tetragonal AgYTe2 (No. 122); PBE; directional harmonic mean hole mass ⟨1/mh*⟩⁻¹: 1.226 m₀
InGa2AlAs4 (Pm); PBEsol+D3(BJ); directional harmonic mean hole mass ⟨1/mh*⟩⁻¹: 0.077 m₀